Calculations on LiZrSn (space group P63/mmc) with r2SCAN yield a mass per unit volume of 6.15 g/cm³, an energy above the convex hull of competing phases of 26 meV/atom, a cohesive energy of 4.03 eV per atom and a total DOS at the Fermi energy of 0.38 per eV per atom.
Calculations on TmCoNi$_{3}$B$_{4}$ (space group C2, No. 5) (NSP calculation) with PBE yield a mass per unit volume of 8.44 g/cm³ and a total DOS at the Fermi energy of 0.59 per eV per atom.
With r2SCAN, we obtain for LiMoN$_{2}$F$_{4}$ (space group I-4, No. 82) a mass per unit volume of 3.16 g/cm³, a cohesive energy of 4.57 eV per atom and a total DOS at the Fermi energy of 0.16 per eV per atom.
Calculations on B1 MnO with r²SCAN+U+rVV10 yield a mass per unit volume of 5.43 g/cm³ and an energy above the convex hull of competing phases of -110 meV/atom. In the lab, it shows a density of 5.46 g/cm³ (298 K).
With r2SCAN, we obtain for EuF$_{2}$ (space group P6$_{3}$/mmc, No. 194) a mass per unit volume of 7.55 g/cm³, an energy above the convex hull of competing phases of 117 meV/atom and a cohesive energy of 5.29 eV per atom. Measurements on EuF2 (cubic, Fm-3m) find a density of 6.5 g/cm³.
With r2SCAN, we obtain for λ-Ta2O5 (space group Pbam) a mass per unit volume of 8.51 g/cm³, an energy above the convex hull of competing phases of 22 meV/atom and a cohesive energy of 7.37 eV per atom. In the lab, Ta2O5 (rhombic) shows a density of 8.2 g/cm³ and a cohesive energy of 7.1745 eV per atom (0 K).
With r2SCAN, we obtain for Na$_{2}$LiAlF$_{6}$ (space group Fm-3m, No. 225) a mass per unit volume of 3.06 g/cm³, an energy above the convex hull of competing phases of 27 meV/atom and a cohesive energy of 4.67 eV per atom.
Calculations on Ti$_{2}$Ni$_{9}$Si (space group R-3m, No. 166) with r2SCAN yield a mass per unit volume of 8.16 g/cm³, an energy above the convex hull of competing phases of 51 meV/atom, a cohesive energy of 5.06 eV per atom and a total DOS at the Fermi energy of 0.29 per eV per atom.